First-principles data

vitreous GeS₂, reaction Ge-S + HBr → Ge-Br + H-S of one molecule with one Ge-S bond, at one 2.22 Å bond picked as typical, with the attacked Ge bonded to 4 S, and the leaving S to 2 Ge at an angle of 106° to the bond
functional: r²SCAN+rVV10
remark: a learned potential made the glass
zero-point energy correction to the pre-reaction complex energy (relative to the free gas and the empty glass): 0.04 eV
ΔZPE of reaction (vs. free molecule + bare glass): 0.07 eV